## 3C-SiC, interstitial Si, 3C polytype, charge +2, spin 1, about C3v symmetry, nucleus: C with 4 Si at 1.82 to 1.90 Å, 3.66 Å from the atom with the most spin, mean of 9 alike
r²SCAN on HSE06 geometries results
remark: the ground state is unsure; the cell is far too small for this state; in a test radical the isotropic part was over 25% off the all-electron value
carbon-13 contact hyperfine coupling: 12.1 MHz
dipolar part of the ¹³C hyperfine interaction, (A∥ − A_iso)/2: 0.04 MHz

## cubic diamond (C), lattice vacancy paired with substitutional S, charge -1, spin 1/2, about D3d symmetry, nucleus: C with 3 C at 1.52 to 1.55 Å and 1 S at 1.97 Å, 1.97 Å from the atom with the most spin, mean of 6 alike
r²SCAN on HSE06 geometries results
remark: in a test radical the isotropic part was over 25% off the all-electron value
carbon-13 contact hyperfine coupling: 52.2 MHz
dipolar part of the ¹³C hyperfine interaction, (A∥ − A_iso)/2: 9.16 MHz